First-principles data

orthorhombic Ca2ZnIn3 (Pmm2, No. 25) | r2SCAN | cell volume per atom: 25.5 Å3/atom